With r2SCAN+SOC, we obtain for a neutral Zn vacancy (next to 3 Cu and 5 Zn) in La3Cu4Zn7 (C2/m) (28-atom cell) a density of states within about 0.4 eV of the Fermi level of 0.568 states/eV per atom.
Calculations on the (100) surface of V3Mo8 (C2/m) (9.4 Å film) with hybrid DFT (HSE06) yield a work function of 4.33 eV.
Calculations on MnAu12Ag3 intermetallic (No. 123) with OFR2 yield a spin polarisation near the Fermi level of -8.72 % and a largest spin moment on one atom of 4.198 μB.
Calculations on K2CN2(100) surface (No. 12) (slab thickness = 8.1 Å) with hybrid DFT (HSE06) yield a surface energy of 0.48 J/m².
Calculations on a neutral Cs interstitial in Cs2HgF6 (Fm-3m) (36-atom cell, from the pure elements) with PET-MAD-S 1.6 (machine-learned potential) yield a defect formation energy of -4.73 eV.
Calculations on Fe substituting for Co in CoS (P-3m1) (1 in 18) with BLYP yield a density of states within about 0.4 eV of the Fermi level of 0.790 states/eV per atom.
Calculations on the (001) surface of Mg3Zn9Al2 (Immm) (11.7 Å film) with MACE-MPA-0 (machine-learned potential) yield a surface energy of 0.71 J/m².
With MS-PBEl, we obtain for Ta substituting for Nb in Ba2EuNbO6 (I4/m) (1 in 4) (remark: doubtful: the cells may be in different spin or electronic states, so their differences needn't come from the stated change) a density of states within about 0.4 eV of the Fermi level of 0.389 states/eV per atom.
With MACE-MPA-0 (machine-learned potential), we obtain for the (11-20) surface of CoPdGe2Si2 (R3m) (4.0 Å film) a surface energy of 0.91 J/m².
With rev-vdW-DF2, we obtain for copper-site zinc (ZnCu) in silver copper iodide AgCu2I4 (No. 111) (1 out of 8) a density of states within about 0.4 eV of the Fermi level of 0.695 states/eV per atom.
With HSEsol, we obtain for La4Co2Sn5 intermetallic (No. 12) a density of states within about 0.4 eV of the Fermi level of 0.448 states/eV per atom.
Calculations on Cl substituting for O in Ba2BiTaO6 (R-3) (1 in 24) with DFT (r2SCAN) yield a lattice constant a of 6.156 Å, a lattice constant c of 15.19 Å, a mean distance from the doped site to its nearest neighbour of 2.590 Å and a change in volume per atom of 5.671 %.